First-principles data

When SrPbNb2O6 in Fm-3m is calculated with r2SCAN+rVV10 (remark: doubtful: the cell and its end members may not have kept one structure), the mixing energy relative to PbNbO₃ and SrNbO₃ in the Pm3̄m structure is 0.475 meV atom⁻¹.